We ran r2SCAN-D4//ωB97X-D3(BJ) on the reactant complex of the gas-phase reaction RuCp2 + Si(NH2)(OSiH3)3 → Ru(NH2)Cp + Si(OSiH3)3(cyclo[CHCHCHCHCH]) (singlet; second reactant: a molecular model of an amino group on oxide; surface modeled: silicon oxynitride) (remark: not checked against measurements) and found that its H − H(separated reactants) at 298 K is -30.8 kJ mol⁻¹.
We ran ωB97M-V//ωB97X-D3(BJ) (ωB97X-V for some structures) on the reactant complex of the gas-phase oxidative addition Ru(PhEt) + HBr → RuH(PhEt)Br (triplet; PhEt: ethylbenzene) (remark: not checked against measurements) and found that its H − H(separated reactants) at 298 K is -53.6 kJ mol⁻¹.
When the reactant complex of the gas-phase abstraction Cu(iPr-amd) + O → Cu(CH3CH(CH2)NC(CH3)NCH(CH3)CH3) + OH (triplet; iPr-amd: N,N'-diisopropylacetamidinate) is calculated with PBE0-D3(BJ)//ωB97X-D3(BJ) (remark: not checked against measurements), the H − H(separated reactants) at 298 K is -267.3 kJ mol⁻¹.
When the product complex (PC) for the ligand exchange MoF5(g) + BCl3(g) → MoClF4(g) + BCl2F(g) (total electron spin 1/2) is calculated with r2SCAN-D4//ωB97X-D3(BJ) (remark: not checked against measurements), the H − H(separated reactants) at 298 K is -74.4 kJ mol⁻¹.
We ran ωB97M-V//ωB97X-D3(BJ) on the reactant complex of the gas-phase ligand exchange Al(CH3)F2 + Al(CH3)3 → Al(CH3)2F + Al(CH3)2F (multiplicity: singlet) (remark: not checked against measurements) and found that its H − H(separated reactants) at 298 K is -86.9 kJ mol⁻¹.
When the product complex of the gas-phase ligand exchange WHCl5 + AlH3 → WH2Cl4 + AlH2Cl (singlet) is calculated with ωB97M-V//ωB97X-D3(BJ) (remark: not checked against measurements), the H − H(separated reactants) at 298 K is -227.5 kJ mol⁻¹.
When the precursor complex in the gas-phase ligand metathesis of W(CH3)3F3 with Al(CH3)3 giving W(CH3)4F2 and Al(CH3)2F (multiplicity: singlet) is calculated with r2SCAN-D4//ωB97X-D3(BJ) (remark: not checked against measurements), the H − H(separated reactants) at 298 K is -57.3 kJ mol⁻¹.
When the prereaction complex for gas-phase formation of Ti(CH3O)4 and HF from Ti(CH3O)3F and CH3OH by protonolysis (multiplicity: singlet) is calculated with PW6B95-D3(BJ)//ωB97X-D3(BJ) (remark: not checked against measurements), the H − H(separated reactants) at 298 K is -36.6 kJ mol⁻¹.
We ran r2SCAN-D4//ωB97X-D3(BJ) on the prereaction complex for gas-phase formation of Al(CH3)(OOH)Cl and CH4 from Al(CH3)2Cl and H2O2 by protonolysis (multiplicity: singlet) (remark: not checked against measurements) and found that its H − H(separated reactants) at 298 K is -87.7 kJ mol⁻¹.
We ran PBE0-D3(BJ)//ωB97X-D3(BJ) on the product complex (PC) for the ligand exchange MoOCl3(g) + Zn(C2H5)2(g) → MoO(C2H5)Cl2(g) + Zn(C2H5)Cl(g) (total electron spin 1/2) (remark: not checked against measurements) and found that its H − H(separated reactants) at 298 K is -160.3 kJ mol⁻¹.
When the reactant complex of the gas-phase reaction Ru(cymene) + C6H5OH → RuH(OC6H5)(cymene) (triplet; second reactant: a molecular model of a phenolic hydroxyl; surface modeled: an oxidised carbon mask, or a resist; cymene: p-cymene) is calculated with r2SCAN-D4//ωB97X-D3(BJ) (ωB97X-V for some structures) (remark: not checked against measurements), the H − H(separated reactants) at 298 K is -140.7 kJ mol⁻¹.
When the SnCl4···(CH3)2NNH2 reactant complex on the gas-phase protonolysis pathway to Sn(CH3N(CH3)NH)Cl3 + HCl (multiplicity: singlet) is calculated with ωB97M-V//ωB97X-D3(BJ) (remark: not checked against measurements), the H − H(separated reactants) at 298 K is -79.4 kJ mol⁻¹.
We ran ωB97M-V//ωB97X-D3(BJ) on the product complex (PC) for the ligand exchange RuOF4(g) + Zn(C2H5)2(g) → RuO(C2H5)F3(g) + Zn(C2H5)F(g) (multiplicity: singlet) (remark: not checked against measurements) and found that its H − H(separated reactants) at 298 K is -279.2 kJ mol⁻¹.
We ran PBE0-D3(BJ)//ωB97X-D3(BJ) on the pre-abstraction complex for Al(C2H5)3 + Br → Al(C2H4)(C2H5)2 + HBr (gas phase) (total electron spin 1/2) (remark: not checked against measurements) and found that its H − H(separated reactants) at 298 K is -185.3 kJ mol⁻¹.
When an intermediate local minimum on the potential energy surface of the gas-phase protolysis PtF6 + HCl → PtClF5 + HF (triplet, whose only reacting bonds are the old Pt-F and the new H-F) is calculated with PW6B95-D3(BJ)//ωB97X-D3(BJ) (remark: not checked against measurements; strong spin-orbit coupling is left out), the H − H(separated reactants) at 298 K is -67.3 kJ mol⁻¹.
We ran PW6B95-D3(BJ)//ωB97X-D3(BJ) on the reactant complex of the gas-phase abstraction Ir(MeCp)(chd) + F → Ir(cyclo[CH2CHCHCHCHCH])(MeCp) + HF (doublet; chd: 1,3-cyclohexadiene) (remark: not checked against measurements) and found that its H − H(separated reactants) at 298 K is -214.7 kJ mol⁻¹.
When the post-reaction complex of the gas-phase protolysis GaHF2 + H2 → GaH2F + HF (multiplicity: singlet) is calculated with ωB97M-V//ωB97X-D3(BJ) (remark: not checked against measurements), the H − H(separated reactants) at 298 K is 27.9 kJ mol⁻¹.
When the reactant complex of the gas-phase abstraction Rh(EtCp)(chd) + F → Rh(cyclo[CH2CHCHCHCHCH])(EtCp) + HF (doublet; chd: 1,3-cyclohexadiene) is calculated with PBE0-D3(BJ)//ωB97X-D3(BJ) (remark: not checked against measurements), the H − H(separated reactants) at 298 K is -232.2 kJ mol⁻¹.
We ran PBE0-D3(BJ)//ωB97X-D3(BJ) on an intermediate of the gas-phase ligand exchange RuOF4 + Al(CH3)2Cl → RuOClF3 + Al(CH3)2F (singlet, with both the old and the new bonds) (remark: not checked against measurements) and found that its H − H(separated reactants) at 298 K is -110.6 kJ mol⁻¹.
We ran PW6B95-D3(BJ)//ωB97X-D3(BJ) on an intermediate of the gas-phase protolysis Ru(CH3)Cp(CO)2 + CH3OH → Ru(CH3O)Cp(CO)2 + CH4 (singlet, in which the incoming O or N is bound to a CO's carbon) (remark: not checked against measurements) and found that its H − H(separated reactants) at 298 K is 43.9 kJ mol⁻¹.
When the product complex of the gas-phase ligand exchange Rh(C2H4)2(acac) + SiH3N(CH3)2 → Rh(N(CH3)2)(C2H4)2 + SiH3OC(CH3)(CHC(CH3)(O)) (singlet; acac: acetylacetonate) is calculated with r2SCAN-D4//ωB97X-D3(BJ) (remark: not checked against measurements), the H − H(separated reactants) at 298 K is -11.5 kJ mol⁻¹.
We ran r2SCAN-D4//ωB97X-D3(BJ) on the entrance-channel complex of the gas-phase abstraction reaction V(N(CH3)2)4 + H -> V(CH3NCH2)(N(CH3)2)3 + H2 (multiplicity = 3) (remark: not checked against measurements) and found that its H − H(separated reactants) at 298 K is -2.8 kJ mol⁻¹.
When the product complex of the gas-phase ligand exchange Ir(acac)(cod) + SiH3N(CH3)2 → Ir(N(CH3)2)(cod) + SiH3OC(CH3)(CHC(CH3)(O)) (singlet; acac: acetylacetonate, cod: 1,5-cyclooctadiene) is calculated with ωB97M-V//ωB97X-D3(BJ) (remark: not checked against measurements), the H − H(separated reactants) at 298 K is -45.4 kJ mol⁻¹.
We ran PBE0-D3(BJ)//ωB97X-D3(BJ) on the reactant complex of the gas-phase ligand exchange RhCl3 + Al(N(CH3)2)3 → Rh(N(CH3)2)Cl2 + Al(N(CH3)2)2Cl (singlet) (remark: not checked against measurements; a ground state's spin is unsure) and found that its H − H(separated reactants) at 298 K is -140.4 kJ mol⁻¹.